intermetallic Nb6Mo5Ru [Immm, no. 71]
functional: HISS
theoretical band gap: 0.00 eV

intermetallic ScZrZn3, (010) surface slab, about 13 Å thick, orientation given in the ordered crystal's axes, with magnesium in place of the outermost scandium
functional: HSE
theoretical band gap: 0.00 eV